Calculated properties

rhombohedral In₃GaP₂As₂ [R3m, rhombohedral], Si(As) (next to 3 Ga and 1 In), 1 out of 8 by r2SCAN+SOC (remark: doubtful: it includes the strain energy of another functional's geometry) => substitution energy 1.69 eV
rhombohedral AgAu [R3̄m, rhombohedral], In(Ag), 1 out of 16 by PET-OMat-S (machine-learned potential) => substitution energy -0.25 eV